Computed values

Sr3Te4 [C2/m]
functional: r2SCAN+rVV10
maximum local magnetic moment: 0.58 μB
saturation magnetic polarisation Js: 0.00 T
FM stabilisation energy against the most favourable competing order: -5 meV per magnetic atom